According to r2SCAN+rVV10, HBr adsorbed on Cu(100), with half a layer of Cl in fourfold hollows (c(2×2)) (coverage 0.99 per nm², intact) has a net Bader charge on the adsorbate of 0.00 e and a work function change on adsorption of 0.25 eV.
According to DFT (r2SCAN), diffusion of the F interstitial or interstitialcy along the Σ7 (21-30) twin boundary in WC-type TaN (remark: not checked against measurements) has a segregation energy from the same defect in bulk TaN (negative if bound) of -4.12 eV.